{"formula": "gas-phase reaction Ta(NtBu)Me3 → Ta(NtBu)Me2 + Me", "xc": "ωB97M(2)//PBE0-D3(BJ)", "bond dissociation enthalpy at 298 K [kJ/mol]": 343.2}
{"formula": "titanium nitride (TiN)", "sg": "Fm-3m", "case": "[221] tensile deformation with full transverse and shear relaxation", "xc": "RPBE", "remark": "the same calculation in r2SCAN missed its lab check; in r2SCAN an instability sets in before the peak", "ideal strength in tension (first peak of the true stress vs. strain curve) [GPa]": 51.7}
{"formula": "the 180° domain wall on (010) in polar orthorhombic (Pca21) Hf0.929La0.036Ta0.036O2", "case": "with the tetragonal pattern reversed and the polar layers in register, which is locally Pbca, one random arrangement of 168 sites", "xc": "r²SCAN+rVV10", "remark": "not checked against measurements", "domain wall energy density [mJ/m²]": -58}
{"formula": "(CH3)3CNH* dissociation to (CH3)3CN* and H* on the Mo/N termination of β-Mo2N(001)", "xc": "r²SCAN+rVV10//rev-vdW-DF2", "remark": "the same calculation in rev-vdW-DF2 missed its lab check", "forward activation barrier from the adsorbed reactant [eV]": 1.11}
{"formula": "gaseous HNO", "case": "name: nitroxyl", "xc": "ωB97M-V//ωB97X-D3(BJ)", "energy change of the cation on relaxation from the neutral geometry [eV]": -0.38}
{"formula": "one Ba interstitial in carbon-doped oxide (SiCOH) with one in four bridges being CH2", "case": "charge state q = +2, electron chemical potential at midgap, average over the cells' most stable sites", "xc": "HSE06 on r²SCAN geometries", "remark": "not checked against measurements; the glass is a bond-switching model", "solution energy relative to an isolated Ba atom [eV]": -3.19}
{"formula": "Al(N(CH3)2)3F adsorbed on Al-terminated γ-TiAl(110)", "xc": "optB88-vdW//rev-vdW-DF2", "remark": "the same calculation in rev-vdW-DF2 missed its lab check", "formation energy w.r.t. Al(s) + CH4(g) + NH3(g) + HF(g) + H2(g) [eV]": 0.01}
{"formula": "clean Si(001)-(2×1) under +1.5% biaxial strain", "case": "reaction As (adatom) + Si (top layer) → As (top layer) + Si (adatom) (an adatom's exchange into the top layer), surface supercell of 2.44 nm²", "xc": "r²SCAN+rVV10", "remark": "a bare dimer is flat rather than buckled in some state; on this stretched face a flat dimer may be lower", "ZPE(final state) − ZPE(initial state) [eV]": 0.01}
{"formula": "W on In's site with added H near the interface of amorphous Al2O3 on amorphous In3GaZn2O8", "case": "2.5 Å into the amorphous In3GaZn2O8 from interface 1", "xc": "HSE", "remark": "one site in one model; this method missed its lab check", "one third of the trace of the 183W hyperfine tensor A, atom with the most spin, charge state +1 [MHz]": -80.3}
{"formula": "amorphous InGaZnO4 generated with a cooling rate of 3 K/ps", "case": "O atom (neighbours Ga at 1.94 Å (which has 5 O), Ga at 1.99 Å (5 O), In at 2.24 Å (5 O), In at 2.30 Å (6 O); 1.74 Å from the defect) at an O vacancy (charge +2; the missing O was bonded to 3 Ga; nearest metals Ga at 1.7 Å, Ga at 2.1 Å, Ga at 2.7 Å, Ga at 2.7 Å and In at 3.3 Å)", "xc": "LAK with a full core hole on r²SCAN geometries", "remark": "such values missed their lab check; a learned potential made the glass; includes a lasting rearrangement of the glass", "O K-edge onset energy relative to that of the same atom in the defect-free cell [eV]": 0.16, "ΔE_centroid (O K-edge XAS, relative to the same atom without the defect) [eV]": 0.11}
{"formula": "gas-phase oxidative addition Ir(MeCp) + CH3OH → IrH(CH3O)(MeCp)", "xc": "ωB97X-D3(BJ)", "d(O–H) of the broken bond in the product [Å]": 2.46, "Mayer bond order (MBO) of the cleaved O–H bond in the product": 0.00, "Ir-O distance in the product (new bond) [Å]": 1.91, "Mayer's bond order for the new iridium-oxygen bond in the reaction product": 0.93, "Ir-H distance in the product (new bond) [Å]": 1.60, "Mayer's bond order for the new iridium-hydrogen bond in the reaction product": 0.96}
{"formula": "the reaction SiF* → F* + Si* on Si-terminated Mo5Si3(110)", "xc": "rev-vdW-DF2", "remark": "not checked against measurements", "reaction energy for separately adsorbed reactants and products [eV]": 0.50}
{"formula": "the reaction MoHCp(CO)3* → MoH(cyclo[CCHCHCHCH])(CO)3* + H* on Mo(110)", "xc": "r²SCAN+rVV10//rev-vdW-DF2", "remark": "the same calculation in rev-vdW-DF2 missed its lab check; a much lower path may exist; it probably has a faster way to split", "forward activation barrier from the adsorbed reactant [eV]": 1.82, "transition-state energy referenced to the vapor-phase reactant [eV]": -4.16}
{"formula": "Lu3BC3", "sg": "Cmcm", "case": "crystal structure from r²SCAN, cell edges a, b, c in order of increasing length", "xc": "r²SCAN", "product of bulk resistivity and electron mean free path for current along a, with constant mean free path [×10⁻¹⁶ Ω m²]": 55.1, "ρ₀λ product along b (constant mean free path approximation) [×10⁻¹⁶ Ω m²]": 53.7, "ρ₀λ product along c (constant mean free path approximation) [×10⁻¹⁶ Ω m²]": 53.9, "product of bulk resistivity and electron mean free path ρ0λ (constant λ, conductivity averaged over directions) [×10⁻¹⁶ Ω m²]": 54.2}
{"formula": "P63mc 4H-SiC with 1.56% substitution of Si by As (7.6×10²⁰ cm⁻³)", "case": "periodically repeated neutral dopants, k site coordinated by 4 C, r2SCAN lattice constants of the pristine host, site symmetry 3m, no SOC", "xc": "r²SCAN", "remark": "not checked against measurements; another form is close in energy, and other methods may prefer it", "EF − E_CBM of the pure host at equal electron concentration with a homogeneous compensating background charge [eV]": 0.290}
{"formula": "amorphous HfO2 layer between (001)-oriented TiN electrodes", "case": "Hf atom (bonded to 7 O at 2.07 to 2.38 Å and 1 N at 2.61 Å; 2.7 Å into the amorphous HfO2 from the electrode's outer plane) in a stack", "xc": "LAK ΔSCF on r²SCAN geometries", "remark": "atoms' shifts narrowly missed their lab check; one small model of the interface; the stack has a lower, rebuilt form; a final state screened by an electron from the metal, up to 1 eV under the poorly screened one; the oxide's binding energies are probably too high", "Hf 4f binding energy relative to gas-phase HfF4 (solid referenced to the Fermi level, gas to the vacuum level) [eV]": -7.81}